Simulation summary

rev-vdW-DF2 predicts that silicon interstitial in the subsurface region of Ir(111) (energetically most favourable site 2.15–4.3 Å into the slab, at 1.7 Si atoms per square nanometre) (remark: metastable, as a structure with a displaced host atom lies over 1 eV lower) has a maximum atomic displacement d_max in the host of 0.44 Å and a lattice distortion energy of the host of 3.74 eV.
PBE0-D3(BJ)//ωB97X-D3(BJ) predicts that gaseous BCl(NH2) (name: amidochloroboron) (remark: not checked against measurements) has a vertical ionization potential of 8.45 eV, an adiabatic ionisation energy of 6.92 eV, a vertical electron affinity of 0.13 eV, an adiabatic electron affinity of 0.50 eV and a vertical electron detachment energy of the anion of 1.12 eV.
HSE06 + one-dimensional multiphonon theory gives the H-Hf pair (H_{i}–Hf_{Si}) in α-quartz SiO2 (net magnetization 1 μB (q = 0), 0 μB (q = -1), metastable geometry for q = -1) (remark: one charge is never the lowest (negative U); one vibration describes it poorly; such values missed their lab check badly, and real capture can be far faster) an electron capture cross section by direct multiphonon emission at room temperature for the defect in charge state 0 of 2.2e-17 cm², an electron capture cross section by direct multiphonon emission at 150 K for the defect in charge state 0 of 1.1e-17 cm², an electron capture cross section by direct multiphonon emission at 450 K for the defect in charge state 0 of 4.8e-17 cm², a direct multiphonon electron capture coefficient at room temperature for the defect in charge state 0 of 3.7e-10 cm³/s and an E_σ for electron capture near 300 K, initial charge state q = 0 of 0.04 eV.
a collision-limit estimate on CCSD(T)//PBE0-D3(BJ) predicts that the gas-phase reaction PCl2(SH) → PCl2 + SH (remark: not checked against measurements) has a log10 of an upper bound on the high-pressure rate constant in s⁻¹ at 200 °C of -10.6, a log10 of an upper bound on the high-pressure rate constant in s⁻¹ at 300 °C of -5.7 and a log10 of an upper bound on the high-pressure rate constant in s⁻¹ at 400 °C of -2.3.
r2SCAN gives an O atom (bonded to 1 In and 2 Zn; 3.13 Å from the defect) at an O vacancy (charge +2; the missing O was bonded to 3 In and 1 Ga; nearest metals In at 2.2 Å, Ga at 2.2 Å, In at 2.4 Å, In at 2.9 Å and Zn at 3.5 Å) in amorphous-phase InGaZnO4 (remark: such values missed their lab check; a learned potential made the glass) an electric quadrupole coupling constant C_Q of the O-17 nucleus of -3.20 MHz and an electric field gradient asymmetry parameter of 0.18.
LAK on r2SCAN geometries predicts that an O atom (bonded to 1 In and 3 Zn; 3.36 Å from the defect) at interstitial H (charge +1; as a hydroxyl; nearest metals In at 2.3 Å, Zn at 2.5 Å, In at 2.6 Å, Zn at 3.0 Å and In at 3.1 Å) in amorphous indium gallium zinc oxide with an atomic ratio of In:Ga:Zn = 2:1:3 (remark: such values missed their lab check; a learned potential made the glass) has an electric quadrupole coupling constant C_Q of the O-17 nucleus of 1.79 MHz.
r2SCAN+rVV10 predicts that wurtzite Al0.75Sc0.25N with Lu on 2.08% of the cation sites (stress-free, one quasi-random Al35Sc12LuN48 cell) has a (Z*_11 + Z*_22)/2 of N, mean, with axis 3 along c of -2.71 e and a mean transverse (Born) effective charge Z*_T of N for displacement and polarization along c of -2.87 e.
PBE0-D3(BJ)/SMD//B3LYP-D4 gives the reaction of Si(CH3)(OH)2–NHSiH3 (model compound for SiCN) with HF and the H3O⁺ ion that cleaves the Si–N linkage in water (microsolvated by 3 additional H2O, c(preassociated etchant) = 1 mol/L, associative path) (remark: this method missed its lab check; in ωB97M-V/SMD it lies below a neighboring minimum, so is no barrier from that side) a ΔG‡(TS2, H transfer) measured from the separated reactants at 25 °C of -2.5 kJ/mol and a G_rel of the 3rd TS (Si–N bond scission with H transfer, T = 25 °C, zero at isolated reactants) of -1.0 kJ/mol.
r2SCAN+rVV10//rev-vdW-DF2 gives CHCNH2* → CCNH2* + H* on Co(0001) (remark: not checked against measurements) a surface reaction energy ΔE, each adsorbate in its own cell of 0.34 eV.
LAK + Landauer transport gives the Σ9 (221)[1-10] symmetric tilt grain boundary in rock-salt ZrN (remark: the same calculation in r2SCAN missed its lab check on pure metals' clean boundaries) a specific resistance of 1.81 fΩ m², a R̄ of 67.6 % and a G/A (Landauer) of 0.3737 ×10¹⁵ S/m².
r2SCAN + a wind-force scattering model predicts that the exchange of a host Si atom with a neighboring Si vacancy in RhSi [#62] (jump vector (-0.5, 0, -0.39) in fractional coordinates, jump length 3.71 Å) (remark: this method missed its lab check; may be far off, as the crystal has few carriers; the calculated sign isn't robust; its sign is often wrong in transition metals) has a K (= Z*_w·ρ, j ∥ jump direction, negative along the electron flow) of -74 μΩ·cm, an electron-wind coefficient K = Z*_wind ρ for current along a (negative for a push along the electron flow) of -689 μΩ·cm and an electron-wind coefficient K = Z*_wind ρ for current along c (negative for a push along the electron flow) of 709 μΩ·cm.
PBE0-D3(BJ)//ωB97X-D3(BJ) gives the gas-phase ion-pair formation e⁻ + HCOOMe → OCH3⁻ + HCO⁺ + e⁻ (parent molecule: methyl formate) (remark: not checked against measurements) a 0 K thermochemical threshold energy of 11.17 eV.
r2SCAN+rVV10 gives the reaction [C4H7O]* + Mo(PhEt)2 → [C4H7O]Mo(PhEt)* + PhEt (Mo(PhEt)2 = bis(ethylbenzene)molybdenum) at a full inhibitor layer of butanal (bound by butanal → C4H7O* + ½ H2; 4.0 per nm²), less one molecule per cell, on clean (110) facet of W (1.48 nm² supercell) (remark: not checked against measurements; from a constrained structure, not a true saddle; the true top may be higher) a ΔE‡ relative to the separated reactants of 0.43 eV and a ΔE‡ (from the adsorbed state) of 1.55 eV.
r2SCAN+rVV10 gives the reaction Ru(tmm)(CO)3 → Ru(tmm)(CO)2* + CO* (Ru(tmm)(CO)3 = tricarbonyl(trimethylenemethane)ruthenium) at a full inhibitor layer of pyrrole (bound by pyrrole → C4H4N* + ½ H2; 3.9 per nm²) on bare TiN(100) slab (1.78 nm² supercell) (remark: not checked against measurements; the inhibitors move aside, over an unknown barrier) a ΔE_rxn (separated reactants → adsorbed products) of 0.54 eV.
r2SCAN predicts that an N DB with three Ga back bonds near the Si3N4/(1-100) GaN interface (1.0 Å into the GaN from interface 2, total charge 0, reaction: N• + H2 → N-H + H) (remark: one path at one site in one model; not checked against measurements) has a final-state energy relative to the isolated neutral dangling bond and gas-phase H2 of 0.01 eV and a ΔE of reaction, isolated reactants to isolated products of 0.07 eV.
r2SCAN+rVV10 predicts that an O dangling bond (backed by one Al) near the interface of amorphous Al2O3 on monolayer MoS2 (0.3 Å into the amorphous Al2O3 from interface 2, Fermi level at the VBM of monolayer MoS2, against H2 molecules) (remark: one site in one model; includes a wider rearrangement of the stack; not converged with the cell's size; not checked against measurements) has a formation energy starting from the H-saturated site, charge state q = +1 of 1.14 eV.
r2SCAN predicts that an O atom (bonded to 3 In; 3.32 Å from the defect) at an O vacancy (charge 0; the missing O was bonded to 1 In and 2 Ga; nearest metals Ga at 1.5 Å, Ga at 1.6 Å, In at 2.3 Å, In at 3.5 Å and Ga at 3.6 Å) in a-InGaO (In:Ga = 1:1) (remark: not checked against measurements; a learned potential made the glass; includes a lasting rearrangement of the glass; with the core hole its sign may differ) has an initial-state O 1s binding energy relative to the average for oxygen in the defect-free film of -0.29 eV and an O 1s BE shift (initial state only, same atom, defective minus pristine) of 0.08 eV.
harmonic transition-state theory on optB88-vdW//rev-vdW-DF2 predicts that the surface step cyclo[CH(SiI3)CHCHCHCH]* → (Cp)* + SiI3* on the Si-terminated C54-TiSi2(111) surface (remark: the same calculation in rev-vdW-DF2 missed its lab check on barriers; the surface itself rearranges; a lower path, on which other bonds change too, may exist) has a log10 of the reverse reaction rate per site in s⁻¹ at unit coverages and 300 °C of -2.1.
r2SCAN-D4//ωB97X-D3(BJ) predicts that the polar dissociation of an isolated HfH3(SH) molecule to HfH3⁺ and SH⁻ by electron impact (remark: not checked against measurements) has a 0 K thermochemical threshold energy of 9.53 eV.
scalar-relativistic LDA predicts that an isolated pair of neutral Mg and La atoms (lowest electronic state found, relative to the separate atoms) (remark: not checked against measurements) has an interaction energy at a separation of 0.25 Å of 7167.9 eV, an interaction energy at a separation of 0.3 Å of 4761.7 eV, an interaction energy at a separation of 0.35 Å of 3267.2 eV, an interaction energy at a separation of 0.4 Å of 2287.5 eV, an interaction energy at a separation of 0.45 Å of 1647.1 eV and an interaction energy at a separation of 0.5 Å of 1221.8 eV.
RPBE predicts that Si on the Al site in θ-CuAl2 (remark: not checked against measurements) has a relaxation volume of -2.3 Å³, a slope of the defect formation energy versus biaxial strain in the (001) plane (tensile positive) of 43 meV/% and a slope of defect formation energy vs. axial tensile strain, uniaxial stress in the [100] direction of 14 meV/%.
PBEsol predicts that polar o-ZrO2 with 3.12% of the cations replaced by Ba and 1.56% of the O sites left vacant as compensation (film orientation (001), biaxial strain -1%, one Zr31BaO63 SQS, switching path: uniform, polar ↔ spacer layer swap) (remark: not checked against measurements) has a switching barrier E_b of 56.0 meV per formula unit, an energy of the polarization-reversed state with respect to the starting state, for a fixed dopant arrangement of 31.1 meV per formula unit and a c-axis spontaneous polarization, half the polarization change on switching of 52.4 μC cm⁻².
ωB97X-D3(BJ) gives gaseous Si(NMe2)2(OMe)⁻ (singlet, anion of: bis(dimethylamido)(methoxo)silicon) a zero-point energy E_ZP of 5.601 eV.
r2SCAN gives Al-doped Si3Ge (P-4m2, 0.694% of Si sites substituted, 2.5×10²⁰ cm⁻³) (ordered alloy, periodic array of neutral dopants, site beside 2 Si and 2 Ge, at the undoped r2SCAN lattice, site symmetry mm2) (remark: not checked against measurements; another form is close in energy, and other methods may prefer it) a c-axis lattice strain upon cell relaxation of 0.080 %, a linear strain transverse to c on releasing the cell constraint of 0.022 %, a linear lattice dilation per unit dopant density of 1.65 Å³ and a calculated bandgap shift caused solely by the dopants' lattice strain of 0.000 eV.